Simulation summary

| crystal | symmetry | system | method | remark | result |
|---|---|---|---|---|---|
| C5Me5H adsorbed on α-cristobalite SiO2(101) with 4.9 single silanols per nm² | - | coverage 0.61 per nm², intact | r2SCAN+rVV10 | this method missed its lab check | adsorption energy, negative when adsorption is favourable -0.86 eV |
| o-hafnium oxide | Pca2₁, orthorhombic | Hf-site Si (Si_Hf), in its lowest form at each charge | DD-r2SCAN | not checked against measurements | lowest principal elastic dipole moment at charge 0 (positive sign: defect expands the lattice) -13.8 eV; P2 (q = 0), elastic dipole tensor eigenvalue with P1 ≤ P2 ≤ P3 (positive for expansion) -7.5 eV; maximum eigenvalue of the elastic dipole tensor Pij for q = 0 (positive = expansive) 6.7 eV |
| a shorted capacitor of polar (Pca21) Hf0.5Zr0.5O2 (001) between W(110) electrodes | - | 8 cation planes thick, ordered alloy, bcc W strained to fit the film, abrupt single-domain model, polarization counted from cubic fluorite, with 1/2 O added and 1/2 H added for each outermost cation at its top interface, at the bottom electrode | PBEsol on r2SCAN+rVV10 geometries | the same calculation in r2SCAN+rVV10 missed its lab check; includes any change in the interface's bonding | change in the interfacial barrier EC − EF on ferroelectric switching (P away from minus toward the electrode) -0.30 eV |
| strontium-doped ZrO₂ in the polar Pca2_1 phase, Sr on 9.38% of cation sites with compensating V_O on 4.69% of O sites | - | stress-free, one quasi-random Zr29Sr3O61 cell | GGA-PBEsol | not checked against measurements | mean high-frequency relative permittivity 5.25 |
| lutetium-doped Hf₀.₅Zr₀.₅O₂ in the polar Pca2_1 phase, Lu on 12.5% of cation sites with compensating V_O on 3.12% of O sites | - | stress-free, one quasi-random Hf14Zr14Lu4O62 cell | r2SCAN+rVV10 | - | mean net Bader charge of Lu 2.22 e; mean net Bader charge of Hf 2.72 e; mean net Bader charge of Zr 2.68 e; mean net Bader charge of O -1.36 e |
| Hf_W in free-standing monolayer 2H-WSe₂ | - | - | rev-vdW-DF2 | such values missed their lab check | (-1/-2) double acceptor level above the valence band 1.36 eV; (-1/-2) double acceptor level below the conduction band 0.24 eV; vacuum-aligned ε(-1/-2) -3.95 eV |
| reaction MoCl₅(gas) + 5/4 CH₃OH(gas) ⟶ Mo(solid) + 5/4 CO(gas) + 5 HCl(gas) | - | - | ωB97M-V with measured sublimation enthalpies | this method missed its lab check | change in enthalpy on reaction, ΔH, at 298 K 0.17 eV |
| interstitial N inside the layer in free-standing monolayer ZrNCl (β) | - | - | HSE06 hybrid DFT | not checked against measurements | binding energy of the free neutral atom to the sheet (positive if bound) 1.08 eV |
| alpha-Al2O3 | R-3c | Mo on Al's site, charge +3, no free-carrier scattering, 1e20 defects/cm³, averaged over directions | r2SCAN + T-matrix and Boltzmann transport | this method missed its lab check on dopants that give free carriers; the defect's scattering is probably a little low; may not be converged in the phonon mesh | LTC at room temperature with a 20 nm boundary MFP 9.95 W/m·K; LTC at room temperature with a 100 nm boundary MFP 14.8 W/m·K; LTC at room temperature with a 1000 nm boundary MFP 21.3 W/m·K |
| isolated Cr atom on H–Si(111) with one H bonded to every outermost Si atom | - | - | r2SCAN+rVV10 | this method missed its lab check on metal adatoms; may depend on the cell and k-mesh | Eb of the adatom relative to the free atom (negative = bound) -0.991 eV |
| baddeleyite (zirconia) | - | Zr-site Os (Os_Zr), net spin 0 μB at charge -2 and 1 μB at charge -3, in a metastable form at charge -2 | HSE06 hybrid DFT | a lower electronic state was found; one charge is never the lowest (negative U); such energies were too low in their lab check | vertical optical emission energy, conduction band to defect, charge -2 before capture 0.71 eV; vertical absorption energy for exciting an electron from the defect at charge -3 to the conduction band 2.54 eV |
| C substituting for P in free-standing puckered monolayer black phosphorus | - | - | HSE06 hybrid DFT | - | charge state with the lowest formation energy at midgap EF 0.00 e; largest stable q (signed) 0.00 e; smallest stable q (signed) -1 e |
| free pair of neutral lithium and molybdenum atoms | - | lowest electronic state found, relative to the separate atoms | scalar-relativistic MP2 | not checked against measurements | energy relative to the separated atoms at R = 1.4 Å 6.171 eV; energy relative to the separated atoms at R = 1.5 Å 4.701 eV |
| gas-phase DEA channel Al(SH)₃ + e⁻ → Al(SH)₂⁻ + SH | - | - | ωB97M-V//ωB97X-D3(BJ) | not checked against measurements | reaction threshold energy from thermochemistry at 0 K 1.95 eV |
| Al on W's site in amorphous W50Si20N30 | - | mean over sites | PBEsol on r2SCAN geometries | not checked against measurements; a learned potential made the glass | E_sub with μ_Al and μ_W set to the bulk elements -0.15 eV |
| gaseous (tert-butylimido)tris(dimethylamido)tantalum (Ta(NtBu)(NMe2)3) | - | C atom (bonded to 3 H and N; one of 6 alike), isolated molecule | PBEsol ΔSCF on r2SCAN+rVV10 geometries | its lab check passed, but lacked some of these elements | C 1s BE (vs. E_vac, one-point calibration to experiment) 290.77 eV; XPS chemical shift of C 1s vs. C bonded to 4 H in CH₄(g) -0.07 eV |